Computed values

Crystal; Space group; System; Method; Remark; Energy measured from that of the Amm2 ordering with an unlike-pair fraction of 60% [meV/atom]
Ni₂Co₃Ru₅; Amm2, No. 38; Amm2-type order, 30% pairs of dissimilar atoms; PBEsol; doubtful; 4.882